Computed values

4H-carborundum (P6₃mc), complex formed by a missing C atom and vanadium on the Si site, 4H polytype, charge -2, spin 1/2, on the hexagonal site of C and the quasi-cubic site of Si, about Cs symmetry, nucleus: Si with 3 C at 1.91 to 1.92 Å and 1 V at 2.49 Å, 2.49 Å from the atom with the most spin by HSE06 (remark: the isotropic part lacks core polarization) → isotropic HFCC of ²⁹Si 135 MHz, anisotropic HF interaction constant b for ²⁹Si (defined by A∥ = a + 2b) 10.2 MHz